Calculated properties

methyl-functionalized amorphous SiO2 (model of SiOCH) with 2.8 Si-CH3/nm² and 1.4 OH/nm², reaction O-H* + AlH3(NMe3) → O-AlH2(NMe3)* + H2 (AlH3(NMe3) = trihydrido(trimethylamine)aluminium) at a full inhibitor layer of (dimethylamino)trimethylsilane (bound by SiMe3(NMe2) + H* → SiC3H9* + C2H7N; 0.7 per nm²), 10 Pa gas pressure, 1.45 nm² cell
functional: transition-state theory on ωB97M-V//r²SCAN+rVV10
remark: not checked against measurements; one patch of a glass that a learned potential made; the slab may have a lower form; with estimated vibrations
log10 of the net rate per site in s⁻¹ at 150 °C, ignoring competing reactions: -12.0
log10 of the net rate per site in s⁻¹ at 250 °C, ignoring competing reactions: -9.8
log10 of the net rate per site in s⁻¹ at 350 °C, ignoring competing reactions: -8.3

clean (0001) surface of ruthenium, reaction C3H8ClSi* → CH2* + C2H6ClSi* at a full inhibitor layer of chlorotrimethylsilane (bound by SiMe3Cl → SiC3H8Cl* + ½ H2; 2.5 per nm²), 1.57 nm² of surface per supercell
functional: transition-state theory on rev-vdW-DF2//r²SCAN+rVV10
remark: r2SCAN+rVV10 missed its lab check on layers' densities and losses; faster ways of decomposing weren't searched; some of the layer's molecules broke further as it was packed; the product can fall back, so it assumes a further step that takes 1 s; the products may lie far above their lowest places; with estimated vibrations
log10 of the net rate per site in s⁻¹ at 150 °C, ignoring competing reactions: 3.0
log10 of the net rate per site in s⁻¹ at 250 °C, ignoring competing reactions: 2.2
log10 of the net rate per site in s⁻¹ at 350 °C, ignoring competing reactions: 1.7
log10 of the net rate per site in s⁻¹ at 450 °C, ignoring competing reactions: 1.3